Simulation summary

GaAl3P2Sb2 in No. 5 | DFT-PBEsol (remark: doubtful) | me*: 0.43 m₀
Li2BaSrSb2 in P-3m1 | DFT-HSE06 | theoretical energy gap: 1.2 eV
ilmenite-type ZnGeO3 | DFT-r2SCAN (remark: doubtful: two programs disagree under PBEsol) | linear birefringence (e-ray index minus o-ray index): -0.043
monoclinic NbAlO4, uniaxial strain ε = -1.5% along [010] | DFT-r2SCAN | lowest zone-center optical phonon frequency (negative if imaginary): 130.7 cm⁻¹ | mean electronic dielectric constant ε∞: 3.894 | polarization-averaged long-wavelength refractive index: 1.973